Simulation summary

Si(100)-p(2×2) (clean, buckled dimers), band of the torsion of CH3 bonded to N (one mode per cell) at the reacting site after the step Hf(NEtMe)4 → Hf(NEtMe)3* + NEtMe*, 1.2 nm² per periodic cell
functional: r2SCAN+rVV10
remark: the product may have lower forms
band position (harmonic approximation): 324 cm^-1

hydroxylated (101) face of α-cristobalite SiO2 with 4.9 OH nm⁻² present as single silanols, band of the symmetric C-H stretch of CH2 bonded to two C (one mode per cell) at the reacting site after the step O-H* + Ru(EtCp)(dmpd) → O-Ru(EtCp)* + Hdmpd (dmpd = 2,4-dimethylpentadienyl), 1.6 nm² per periodic cell
functional: rev-vdW-DF2
remark: such values missed their lab check in r2SCAN+rVV10; the product may have lower forms
band position (harmonic approximation): 2898 cm^-1